First-principles data

We ran r2SCAN+rVV10 on a freestanding Hf$_{0.5}$Zr$_{0.5}$O$_2$ membrane with (111) faces and 5 cation layers, derived from the centrosymmetric Pbcn polymorph (indices in the a, b, c = 4.9, 5.7, 5.2 Å setting, Hf/Zr alternating plane by plane, after adsorption of 4 H$_2$O per side per 48 Å² cell) (remark: not checked against measurements; some molecules are loosely bound and turn easily; sensitive to the arrangement of H) and found that its average M–O_2c bond length at the higher-vacuum-level surface is 1.98 Å, its Bader charge averaged over O atoms bound to 2 cations on the face of higher vacuum level is -1.26 e, its average M–O_3c bond length at the higher-vacuum-level surface is 2.11 Å, its Bader charge averaged over O atoms bound to 3 cations on the face of higher vacuum level is -1.34 e, its average cation–OH bond length for OH coordinated to 1 cation on the higher-vacuum-level face is 2.07 Å and its average Bader charge q(OH) at sites with 1 nearest-neighbour cation on the face of higher vacuum level is -0.68 e. We ran r2SCAN+rVV10 on a slab model of the orthorhombic Pca21 HfO$_2$ (001) surface (free-standing, 6 cation layers) (c as polar axis, positive polar surface decorated with F⁻ and negative one with H⁺, areal density 1 per 26 Å² each) (remark: not checked against measurements) and found that its average bond length of 2-fold coordinated O at the negative polar surface is 2.00 Å, its mean atoms-in-molecules (AIM) charge per O atom bonded to 2 cations at the negative (P−) polar face is -1.25 e, its average bond length of 3-fold coordinated O at the negative polar surface is 2.16 Å, its mean atoms-in-molecules (AIM) charge per O atom bonded to 3 cations at the negative (P−) polar face is -1.35 e, its average cation–OH bond length for 2-fold coordinated OH on the negative polar surface is 2.16 Å and its average Bader charge of OH coordinated to 2 cations on the negatively polarized surface is -0.68 e. We ran r2SCAN+rVV10 on a slab model of the orthorhombic Pca21 ZrO$_2$ (101) surface (free-standing, 8 cation layers) (c as polar axis, positive polar surface functionalized with OH⁻ and negative one with H⁺, areal density 1 per 37 Å² each) (remark: not checked against measurements) and found that its avg. O bond length (O CN = 2, positive polar face) is 2.03 Å, its average q$_{Bader}$ of O bound to 2 cations (P+ face) is -1.28 e, its avg. O bond length (O CN = 3, positive polar face) is 2.18 Å, its average q$_{Bader}$ of O bound to 3 cations (P+ face) is -1.33 e, its average M–(μ_2-OH) bond length at the P+ surface is 2.23 Å and its average net Bader charge of 2-fold cation-coordinated OH at the positive polar surface is -0.71 e.